First-principles data

We ran r2SCAN on CoZrSi [Imm2, No. 44] and found that its density is 6.58 g/cm³, its energy above competing phases is 124 meV/atom, its cohesive energy is 5.72 eV/atom and its states at Fermi level is 0.70 per eV per atom.

We ran r²SCAN+rVV10 on Ga2Mg3Se6 [R3, No. 146] and found that its density is 3.98 g/cm³, its energy above competing phases is 55 meV/atom and its cohesive energy is 3.59 eV/atom.

When NbAgRb2S4 [Fddd, No. 70] is calculated with r2SCAN, the density is 3.44 g/cm³, the energy above competing phases is -8 meV/atom and the cohesive energy is 4.03 eV/atom.

We ran r2SCAN on Cr2P5O16 [P2/c, No. 13] and found that its density is 2.77 g/cm³, its energy above competing phases is 1 meV/atom and its cohesive energy is 5.33 eV/atom.

When RhTi3C2 [P6_3/mmc, No. 194] is calculated with r2SCAN, the density is 6.32 g/cm³, the energy above competing phases is 50 meV/atom, the cohesive energy is 6.68 eV/atom and the states at Fermi level is 0.31 per eV per atom.

We ran r2SCAN on Al3IrMg2 [P6_3/mmc, No. 194] and found that its density is 5.36 g/cm³, its energy above competing phases is 12 meV/atom, its cohesive energy is 4.04 eV/atom and its states at Fermi level is 0.41 per eV per atom.

Experimentally, SrNb2O6 (monoclinic, P21/c) has a density of 5.11 g/cm³ (298 K). When SrNb2O6 [Pbam] is calculated with r2SCAN, the density is 5.10 g/cm³, the energy above competing phases is 22 meV/atom and the cohesive energy is 6.63 eV/atom.

When CdSiN2 [Pmc2_1, No. 26] is calculated with r2SCAN, the density is 5.90 g/cm³, the energy above competing phases is 105 meV/atom and the cohesive energy is 4.47 eV/atom.

We ran r²SCAN+U+rVV10 on TiNiLa2O6 [P2_1/c, No. 14] and found that its density is 6.61 g/cm³ and its energy above competing phases is -47 meV/atom.

When Au6Ca2Sb [P-3, No. 147] is calculated with r2SCAN, the density is 11.84 g/cm³, the energy above competing phases is 35 meV/atom, the cohesive energy is 3.60 eV/atom and the states at Fermi level is 0.36 per eV per atom.

We ran r2SCAN on SnAuNa [Imm2, No. 44] and found that its density is 7.92 g/cm³, its energy above competing phases is 8 meV/atom, its cohesive energy is 2.96 eV/atom and its states at Fermi level is 0.26 per eV per atom.

When double perovskite TaInCa2O6 is calculated with r2SCAN, the density is 6.28 g/cm³, the energy above competing phases is -12 meV/atom and the cohesive energy is 6.14 eV/atom.

We ran r2SCAN on Fe5Ge2 [R-3m] and found that its density is 8.20 g/cm³, its energy above competing phases is 51 meV/atom, its cohesive energy is 4.46 eV/atom and its states at Fermi level is 0.45 per eV per atom.

We ran r2SCAN on Ti2GeO6 [Ibam, No. 72] and found that its density is 2.83 g/cm³, its energy above competing phases is 119 meV/atom and its cohesive energy is 6.07 eV/atom.

We ran HSEsol on CuBi8Ca8K7Cl48 [P1, No. 1] and found that its density is 2.93 g/cm³ and its energy above competing phases is 6 meV/atom.

When FeGa8Sn7F40 [C2] is calculated with r2SCAN, the density is 4.59 g/cm³, the energy above competing phases is 15 meV/atom and the cohesive energy is 4.20 eV/atom.

When U2KO6 [Fm-3m, No. 225] is calculated with r2SCAN, the density is 6.72 g/cm³, the energy above competing phases is 39 meV/atom and the cohesive energy is 6.42 eV/atom.

We ran r2SCAN on Ni5BaGe3 [Cmcm, No. 63] and found that its density is 7.72 g/cm³, its energy above competing phases is 2 meV/atom, its cohesive energy is 4.49 eV/atom and its states at Fermi level is 0.50 per eV per atom.

We ran PBEsol on ZrNi3Ge2 [C2/m] and found that its density is 8.37 g/cm³, its energy above competing phases is 24 meV/atom and its states at Fermi level is 0.60 per eV per atom.

We ran r²SCAN+rVV10 on CdPb2O2Cl2 [C2/m, No. 12] and found that its density is 6.99 g/cm³, its energy above competing phases is -31 meV/atom and its cohesive energy is 3.70 eV/atom.

We ran r2SCAN on In2GaN3 [Cmc21] and found that its density is 6.74 g/cm³, its energy above competing phases is 13 meV/atom and its cohesive energy is 3.94 eV/atom.

When As2Te2S [R-3m] is calculated with r²SCAN+rVV10, the density is 5.66 g/cm³, the energy above competing phases is 31 meV/atom and the cohesive energy is 2.88 eV/atom.

As measured, LiF (Fm-3m) has a density of 2.63 g/cm³ (theoretical density) and a cohesive energy of 849 kJ/mol (enthalpy of atomization). We ran r2SCAN on LiF [Fm-3m] (no spin) and found that its density is 2.71 g/cm³ and its cohesive energy is 4.40 eV/atom.

When AlCaLiN2 [P2_1/c, No. 14] is calculated with r2SCAN, the density is 2.98 g/cm³, the energy above competing phases is -23 meV/atom and the cohesive energy is 4.59 eV/atom.